Simulation summary

ScRh3In2 (P-3m1) / r2SCAN / occupation n_5p per In atom: 2.1 / centre of gravity of the occupied In 5p states with respect to the Fermi energy: -3.84 eV
Ti3Cu4Si2 (P-62m) / r2SCAN / occupation n_3d per Ti atom: 3.0 / centre of gravity of the occupied Ti 3d states with respect to the Fermi energy: -1.98 eV / occupation n_3d per Cu atom: 9.7 / centre of gravity of the occupied Cu 3d states with respect to the Fermi energy: -3.64 eV / occupation n_3p per Si atom: 3.4 / centre of gravity of the occupied Si 3p states with respect to the Fermi energy: -3.55 eV
TiIrSi (P-62m) / r2SCAN / occupation n_3d per Ti atom: 2.9 / centre of gravity of the occupied Ti 3d states with respect to the Fermi energy: -2.33 eV / occupation n_5d per Ir atom: 8.0 / centre of gravity of the occupied Ir 5d states with respect to the Fermi energy: -3.89 eV / occupation n_3p per Si atom: 3.1 / centre of gravity of the occupied Si 3p states with respect to the Fermi energy: -4.34 eV
Rb2SnCl4F2 (C2/m) / r2SCAN+rVV10 / occupation n_3p per Cl atom: 5.5 / DOS-weighted average of E − E_VBM over occupied Cl 3p states: -1.17 eV / occupation n_2p per F atom: 5.6 / DOS-weighted average of E − E_VBM over occupied F 2p states: -2.57 eV